Simulation summary

Calculations on Na2CN2 in C2/m with SOGGA yield a theoretical energy band gap of 2.89 eV.

Calculations on CoPd5 in Cmmm with PBEsol+DMFT yield a largest paramagnetic-state d-shell local moment at long times of 1.916 Bohr magnetons and a maximum equal-time d-shell moment of 2.011 Bohr magnetons.

With MS0, we obtain for a magnesium-for-titanium substitution in TiCoNi2Al4 in P4/mmm (1 of 4 replaced) (remark: doubtful: it includes the strain energy of another functional's geometry) a substitution energy of 1.14 eV.

Calculations on the (101) surface plane of AgAl4 in I4/mmm (5.7 Å thick layer) with r2SCAN yield a specific surface energy of 0.93 J/m2.